Task: estimate the r2SCAN meta-GGA result for UCo₅Si₃ (P4/mmm, no. 123) (+2.25% biaxial strain in the (001) plane, other dimensions held) (remark: doubtful).
Answer: density of states N(E) averaged over approximately E_F ± 0.2 eV 0.486 states/eV per atom, spin polarization ratio near the Fermi energy -4.77 %, largest single-site spin moment (m_max) 2.277 μ_B, elastic strain energy 15.05 meV per atom and ⟨σ_∥⟩ (tension positive) 7.995 GPa

Q: What does MGGAC give for Hg8Ag (I4/mmm) (on the lattice of Au8Ag)?
A: The density of states N(E) averaged over approximately E_F ± 0.2 eV is 0.306 states/eV per atom.

Q: What does GGA-PBEsol give for BeCd₅S₂Te₄ (P3m1, no. 156) (remark: without LO-TO splitting)?
A: The top zone-centre optical mode is 564 cm^-1.

Q: What does PET-OMat-S (machine-learned potential) give for Cr₂Hf₂C₃ (C2/m, no. 12)?
A: The bulk modulus is 227 GPa.

Q: What does r2SCAN meta-GGA give for Ti₃WO₈ (Immm, no. 71)?
A: The theoretical VBM–CBM gap is 0.00 eV.

Q: What does HSE06 hybrid DFT give for Ba₂ScBiO₆ (R3̄, no. 148)?
A: The mean atomic volume is 14.6 Å³/atom.

Q: What does r2SCAN+D4 give for C12H16Cl2AuN4O2 (P-1) (at 2 GPa)?
A: The mean atomic volume is 9.0 Å³/atom.

Q: What does rev-vdW-DF2 give for HfVSe₄ (P2₁/m, no. 11) (spins ferromagnetic)?
A: The mean atomic volume is 22.5 Å³/atom.

Task: estimate the PET-OMat-S (machine-learned potential) result for TiAuAl (P6₃/mmc, no. 194) (+1.5% biaxial strain in the (10-10) plane).
Answer: mean atomic volume 16.8 Å³/atom

Q: What does optPBE-vdW give for CoPt₂ (I4₁/amd, no. 141) (spins alternating (110) planes)?
A: The density of states N(E) averaged over approximately E_F ± 0.4 eV is 1.595 states/eV per atom and the largest single-site spin moment (m_max) is 1.738 μ_B.

Q: What does SCAN give for Ti3TaIn2C2 (P3m1)?
A: The theoretical VBM–CBM gap is 0.00 eV.

Q: What does MACE-MPA-0 (machine-learned potential) give for Fe₅Ga₇ (I4mm, no. 107) (remark: without LO-TO splitting)?
A: The top zone-centre optical mode is 310 cm^-1.

Q: What does TPSSh give for ordered Mg₀.₂₅Zn₀.₂₅Hg₀.₅Te (I4̄2m, no. 121) (+3% biaxial strain in the (001) plane, other dimensions held)?
A: The theoretical min. direct gap is 0.884 eV.

Task: estimate the r2SCAN+SOC result for Mg₅ZrTa₃ (C2/c, no. 15) (remark: doubtful: it includes the strain energy of another functional's geometry).
Answer: heat of formation 0.14 eV atom⁻¹

Q: What does PET-MAD-S 1.6 (machine-learned potential) give for ordered SnS₀.₄Se₀.₂Te₀.₄ (R3̄m, no. 166)?
A: The lowest zone-center optical phonon frequency (negative if imaginary) is -64.94 cm^-1.

Task: estimate the r2SCAN meta-GGA result for FeCoNi₆B₄ (Amm2, no. 38) (at 12 GPa).
Answer: cell length a 4.109 angstrom, b 7.008 angstrom, unit-cell parameter c 6.910 angstrom, theoretical density 8.516 g/cm^3, mean nearest-neighbor separation 2.073 angstrom and shortest B nearest-neighbour distance 2.017 angstrom

Task: estimate the PET-OMat-S (machine-learned potential) result for Sr₂Mg₂ZnGa₃Si₄ (Cm, no. 8).
Answer: mean atomic volume 20.6 Å³/atom

Task: estimate the DFT-LDA result for ReFe2Si3 (Cmmm).
Answer: heat of formation -0.23 eV atom⁻¹

Task: estimate the HSE06 hybrid DFT result for Rb₆GaBAs₄ (C2, no. 5).
Answer: electron effective mass 0.34 m0

Q: What does HSE12s give for C₆H₁₄S₅ (C2, no. 5) (at 3 GPa)?
A: The theoretical VBM–CBM gap is 4.83 eV.

Q: What does OFR2 give for ordered VPtSe₂.₅Te₁.₅ (P3m1, no. 156) (remark: doubtful: it includes the strain energy of another functional's geometry)?
A: The heat of formation is -0.45 eV atom⁻¹.

Task: estimate the HSE06 hybrid DFT result for Pb₄CdSe₂Te₃ (R3m, no. 160).
Answer: cell length a 4.445 angstrom, unit-cell parameter c 54.30 angstrom, theoretical density 7.945 g/cm^3 and mean nearest-neighbor separation 3.096 angstrom

Q: What does r2SCAN meta-GGA give for ScIrCoGe (F4̄3m, no. 216) (at 5 GPa)?
A: The mean atomic volume is 14.0 Å³/atom.

Task: estimate the DFT-LDA result for SbSiSe (P4/nmm, no. 129) (remark: doubtful: it includes the strain energy of another functional's geometry).
Answer: heat of formation 0.17 eV atom⁻¹